First-principles data

Calculations on a two-dimensional structure of AlTaSe2Te2 (uniaxially strained by +3% along a shortest lattice vector, transverse dimensions unchanged) with PBE (remark: doubtful) yield an electron affinity (EA) of 4.71 eV.

Calculations on a sheet of TiSTe with BLYP (remark: doubtful) yield an electron affinity (EA) of 4.66 eV.

With LDA, we obtain for a two-dimensional structure of BiSbSe2Te (biaxially strained in plane by +1.5%) an electron affinity (EA) of 5.13 eV.

With HSE06@PBE, we obtain for a two-dimensional structure of Zn2PBr (uniaxially strained by +1.5% along a shortest lattice vector, transverse dimensions unchanged) (remark: doubtful) an electron affinity (EA) of 3.66 eV.

Calculations on a two-dimensional structure of MgBr2 with PW91 yield an electron affinity (EA) of 2.69 eV.

With PBE, we obtain for a sheet of HfSnS4 (on the lattice of TiSnS4) an electron affinity (EA) of 6.17 eV.

Calculations on a sheet of ScInSb2Se6 with PBEsol (remark: doubtful) yield an electron affinity (EA) of 4.73 eV.

With LDA, we obtain for a two-dimensional structure of ZrSSe (cell parameters taken from SnSSe) an electron affinity (EA) of 5.41 eV.

With PBE, we obtain for a two-dimensional structure of Ga3TeSeS an electron affinity (EA) of 3.65 eV.

Calculations on a sheet of Bi3In2GaSe6Te3 with HSE06 (remark: doubtful) yield an electron affinity (EA) of 4.08 eV.

With LDA, we obtain for a two-dimensional structure of Si3C5 (biaxially strained in plane by +0.8%) (remark: doubtful) an electron affinity (EA) of 4.41 eV.

Calculations on a two-dimensional structure of Sn3Ge5S4Se4 (biaxially strained in plane by +3%) with LDA+SOC (remark: doubtful) yield an electron affinity (EA) of 4.23 eV.